Computed values

[r2SCAN] gallium zinc oxide (amorphous, 5 Ga per 1 Zn), Ga atom (bonded to 6 O at 1.90 to 2.12 Å), defect-free, quenched sample 7 (remark: such values missed their lab check; a learned potential made the glass): ⁷¹Ga quadrupole coupling C_Q (eQV_zz/h) = -15.2 MHz, quadrupolar asymmetry parameter ηQ = 0.72
[r2SCAN] indium gallium oxide (amorphous, 1 In per 1 Ga), Ga atom (bonded to 4 O; 2.94 Å from the defect) at an O vacancy holding one H (charge +1; as H on metal; the missing O was bonded to 3 Ga; nearest metals Ga at 1.7 Å, Ga at 2.0 Å, Ga at 2.3 Å, Ga at 3.3 Å and In at 3.5 Å) (remark: such values missed their lab check; a learned potential made the glass; the sign means little, as η is near 1): ⁷¹Ga quadrupole coupling C_Q (eQV_zz/h) = -13.6 MHz, quadrupolar asymmetry parameter ηQ = 0.98
[HSE06 on r²SCAN geometries] indium gallium oxide (amorphous, 1 In per 5 Ga), Ga atom (neighbours O at 1.90, 1.94, 1.95, 2.17 and 2.33 Å; H at 1.58 Å; nearest metal Ga at 2.96 Å; 1.58 Å from the defect) at an O vacancy holding one H (charge -1; as H on metal; the missing O was bonded to 4 Ga; nearest metals Ga at 1.4 Å, Ga at 1.8 Å, Ga at 2.3 Å, Ga at 2.5 Å and Ga at 3.3 Å) (remark: such values missed their lab check; a learned potential made the glass; it may ionize in a larger cell; metals trap two of the electrons, and in HSE06 such forms are almost never as stable as charge +1): ⁷¹Ga quadrupole coupling C_Q (eQV_zz/h) = -34.1 MHz, quadrupolar asymmetry parameter ηQ = 0.07
[LAK on r²SCAN geometries] amorphous In-Ga-Zn oxide (In:Ga:Zn = 1:1:2), Ga atom (bonded to 4 O; 3.06 Å from the defect) at interstitial H (charge +1; as a hydroxyl; nearest metals Zn at 2.4 Å, Zn at 2.4 Å, Zn at 2.5 Å, In at 2.7 Å and Zn at 2.8 Å) (remark: such values missed their lab check; a learned potential made the glass; includes a lasting rearrangement of the glass): ⁷¹Ga quadrupole coupling C_Q (eQV_zz/h) = 14.6 MHz
[HSE06 on r²SCAN geometries] indium gallium oxide (amorphous, 1 In per 2 Ga), Ga atom (bonded to 4 O at 1.85 to 1.86 Å), defect-free, quenched sample 6 (remark: such values missed their lab check; a learned potential made the glass; the sign means little, as η is near 1): ⁷¹Ga quadrupole coupling C_Q (eQV_zz/h) = -12.7 MHz
[r2SCAN] amorphous InGaZnO_x (In/Ga/Zn molar ratio 1/4/1), Ga atom (bonded to 5 O at 1.91 to 2.02 Å), defect-free, quenched sample 5 (remark: such values missed their lab check; a learned potential made the glass): ⁷¹Ga quadrupole coupling C_Q (eQV_zz/h) = 15.8 MHz, quadrupolar asymmetry parameter ηQ = 0.48
[LAK on r²SCAN geometries] amorphous Ga-Zn oxide (Ga:Zn = 2:1), Ga atom (bonded to 5 O; to 4 O without the defect; 3.68 Å from the defect) at an O vacancy with one H 3.6 Å away (charge -1; as H on metal; the missing O was bonded to 2 Ga and 1 Zn; the metals nearest to the vacant site are Ga at 1.5 Å, Ga at 1.6 Å, Zn at 2.1 Å, Ga at 3.2 Å and Ga at 3.2 Å) (remark: such values missed their lab check; a learned potential made the glass; metals trap two of the electrons; includes a lasting rearrangement of the glass): ⁷¹Ga quadrupole coupling C_Q (eQV_zz/h) = 16.6 MHz
[r2SCAN] glassy Ga2O3, Ga atom (bonded to 5 O at 1.87 to 1.98 Å) (the lower in coupling of 2 such), defect-free, quenched sample 6 (remark: such values missed their lab check; a learned potential made the glass): ⁷¹Ga quadrupole coupling C_Q (eQV_zz/h) = -15.1 MHz, quadrupolar asymmetry parameter ηQ = 0.75
[r2SCAN] amorphous InGaZnO_x (In/Ga/Zn molar ratio 4/1/1), Ga atom (bonded to 4 O; 3.88 Å from the defect) at interstitial H (charge -1; as a hydroxyl; nearest metals Zn at 2.4 Å, In at 2.6 Å, In at 2.7 Å, In at 3.0 Å and In at 3.3 Å) (remark: such values missed their lab check; a learned potential made the glass; metals trap two of the electrons, and in HSE06 such forms are almost never as stable as charge +1; includes a lasting rearrangement of the glass): ⁷¹Ga quadrupole coupling C_Q (eQV_zz/h) = 35.9 MHz, quadrupolar asymmetry parameter ηQ = 0.20
[LAK on r²SCAN geometries] amorphous InGaZnO_x (In/Ga/Zn molar ratio 2/3/1), Ga atom (bonded to 4 O; 3.89 Å from the defect) at an O vacancy with one H 2.6 Å away (charge -1; as H on metal; the missing O was bonded to 3 In; the metals nearest to the vacant site are In at 1.5 Å, In at 2.0 Å, In at 2.3 Å, Ga at 3.1 Å and Zn at 3.2 Å) (remark: such values missed their lab check; a learned potential made the glass; metals trap two of the electrons, and in HSE06 such forms are almost never as stable as charge +1): ⁷¹Ga quadrupole coupling C_Q (eQV_zz/h) = 7.9 MHz
[LAK on r²SCAN geometries] amorphous InGaZnO_x (In/Ga/Zn molar ratio 3/2/1), Ga atom (bonded to 5 O; 3.67 Å from the defect) at an O vacancy (charge 0; the missing O was bonded to 2 In, 1 Ga and 1 Zn; nearest metals Zn at 1.5 Å, Ga at 1.7 Å, In at 2.2 Å, In at 2.7 Å and In at 3.2 Å) (remark: such values missed their lab check; a learned potential made the glass): ⁷¹Ga quadrupole coupling C_Q (eQV_zz/h) = 24.9 MHz
[LAK on r²SCAN geometries] amorphous InGaZnO_x (In/Ga/Zn molar ratio 1/3/2), Ga atom (bonded to 4 O; 3.56 Å from the defect) at interstitial H (charge +1; as a hydroxyl; nearest metals Zn at 2.3 Å, In at 2.6 Å, Ga at 2.8 Å, Zn at 2.9 Å and Ga at 2.9 Å) (remark: such values missed their lab check; a learned potential made the glass; includes a lasting rearrangement of the glass): ⁷¹Ga quadrupole coupling C_Q (eQV_zz/h) = 11.8 MHz
[r2SCAN] gallium zinc oxide (amorphous, 1 Ga per 1 Zn), Ga atom (bonded to 4 O at 1.80 to 1.88 Å) (the higher in coupling of 2 such), defect-free, quenched sample 7 (remark: such values missed their lab check; a learned potential made the glass): ⁷¹Ga quadrupole coupling C_Q (eQV_zz/h) = 12.6 MHz, quadrupolar asymmetry parameter ηQ = 0.73